Computed values

According to an optimally tuned hybrid (PBE-based), KNaSe2S (P2_1) has a tuned SR EXX fraction of 34.5 % and a Wannier spread Ω of the orbital used for tuning of 4.29 Å².

According to PBE0, Na2LiAlF6 (I4_1/acd) has a calculated band-gap energy of 9.8 eV.

According to G₀W₀@r2SCAN, Ba3Sc2O5Cl2 (I4/mmm) has a lowest direct r2SCAN+G0W0 bandgap of 6.12 eV and a ΔE_g (direct minus fundamental, G0W0 from r²SCAN) of 0.30 eV.

According to r2SCAN+rVV10, Ba3InS4Cl (I4/mcm) has a magnetic moment per atom of 0.0 μ_B/atom.